First-principles data

At the HSE06 level, an ordinary bond between two C atoms close to where SiO2 meets the polar faces of 4H-SiC (interface model 4) (1.1 Å into the 4H-SiC from interface 1, the Si face, (0001), of 4H-SiC against SiO2, at a site bonded to 1 C + 3 Si) (remark: one site in one model) shows a net spin moment (charge state -2) of 0.00 μB and a shortest distance across the vacancy, C-C (charge state -2) of 3.04 Å.